| compound | symmetry | case | theory | remark | work function [eV] |
|---|---|---|---|---|---|
| MnFe<sub>3</sub>Co<sub>3</sub> | R3m, No. 160 | (11-20) surface, 3.7 Å thin film | DFT (r2SCAN) | doubtful | 3.9 |
| Ir5Rh4 | Immm | (001) surface, 17.1 Å film | hybrid DFT (HSE06) | - | 5.6 |
| SrCo<sub>2</sub>Ga<sub>2</sub> | I4/mmm, No. 139 | (100) surface, 6.2 Å thin film | DFT (LDA) | - | 3.8 |
| Mg<sub>2</sub>Ag<sub>3</sub>In | Cmmm, No. 65 | (010) surface, 20.8 Å thin film | HSEsol | - | 4.4 |
| Ta<sub>4</sub>Mn | I4/m, No. 87 | (110) surface, 10.2 Å thin film | hybrid DFT (HSE06) | - | 4.2 |
| PdCu<sub>8</sub> | I4/mmm, No. 139 | (100) surface, 11.5 Å thin film | HISS | doubtful | 4.4 |
| PtNi3 | I4/mmm | (100) surface, 3.6 Å film | HSEsol | doubtful: the cells may be in different spin or electronic states, so their differences needn't come from the stated change | 4.9 |
| RhInBi | F-43m, No. 216 | (110) surface, 16.0 Å thin film | DFT-PBEsol | - | 4.4 |
| WSeTe | C2/m | sheet, 4 layers | HSE06+D3(BJ) | - | 4.7 |
| B19 VPt | - | (001) surface, 4.7 Å thin film | DFT (r2SCAN) | - | 5.1 |
| Pd<sub>4</sub>Ag<sub>5</sub> | I4/mmm, No. 139 | (001) surface, 7.9 Å thin film | DFT-PBEsol | - | 4.9 |
| CuInSn<sub>2</sub> | P4/mmm, No. 123 | (110) surface, 11.3 Å thin film | HSEsol | - | 4.2 |
| WCr | Pm-3m | (110) surface, 8.5 Å film | hybrid DFT (HSE06) | - | 4.9 |
| Mo3Cr4 | I4/mmm | (110) surface, 4.2 Å film | DFT-PBEsol | - | 4.6 |
| SrTl | - | (110) thin film, approximately 8 Å thick, with Li on the outermost Sr sites | hybrid DFT (HSE06) | - | 3.4 |
| Ti5Zn4Al | P4/mmm | (110) surface, 7.9 Å film | HISS | doubtful | 3.8 |
| WRhPt<sub>3</sub>Ni | Cmcm, No. 63 | (010) surface, 14.0 Å thin film | hybrid DFT (HSE06) | - | 4.8 |
| Zr<sub>2</sub>PdAl<sub>2</sub> | P4/mbm, No. 127 | (100) surface, 19.4 Å thin film | hybrid DFT (HSE06) | - | 3.4 |
| LaPdHg | P-62m, No. 189 | (10-10) surface, 6.7 Å thin film | DFT-PBEsol | - | 3.0 |
| Zr<sub>2</sub>CuZn<sub>6</sub> | - | (0001) thin film, thickness ≈ 11 Å, indices referred to the ordered cell, Ag substituted for the outermost Zn | hybrid DFT (HSE06) | - | 4.3 |
| TaCo2Al | Fm-3m | (110) surface, 8.3 Å film | hybrid DFT (HSE06) | doubtful | 4.8 |
| Pd<sub>2</sub>Au<sub>2</sub>Cu | C2/m, No. 12 | (110) surface, 7.1 Å thin film | DFT-PBEsol | - | 5.0 |
| Ti<sub>3</sub>PdAl<sub>2</sub> | Cmmm, No. 65 | (100) surface, 5.7 Å thin film | hybrid DFT (HSE06) | - | 3.9 |
| Y<sub>4</sub>BiTe<sub>3</sub> | I4/mmm, No. 139 | (100) surface, 9.2 Å thin film | hybrid DFT (HSE06) | - | 2.9 |
| Ni2H | P-3m1 | (10-11) surface, 9.6 Å film | MVS | doubtful | 4.9 |
| Nb<sub>2</sub>W<sub>4</sub>Mo<sub>3</sub> | P-3m1, No. 164 | (10-10) surface, 7.8 Å thin film | DFT (r2SCAN) | - | 4.0 |
| BaPd2InAl | P4/nmm | (100) surface, 6.8 Å film | DFT (r2SCAN) | - | 3.4 |
| Zr<sub>4</sub>GeSi | P4/mcc, No. 124 | (101) surface, 4.1 Å thin film | DFT-PBEsol | - | 3.6 |
| CaAuBi | F-43m, No. 216 | (110) surface, 9.7 Å thin film | DFT (r2SCAN) | - | 3.4 |
| FeIr<sub>2</sub>Ni<sub>8</sub> | C2/m, No. 12 | (110) surface, 10.3 Å thin film | DFT-PBEsol | - | 4.9 |
| La6CO5 | C2/m | (010) surface, 5.5 Å film | HISS | - | 2.6 |
| OsAl<sub>2</sub> | I4/mmm, No. 139 | (001) surface, 12.4 Å thin film | DFT (r2SCAN) | - | 3.1 |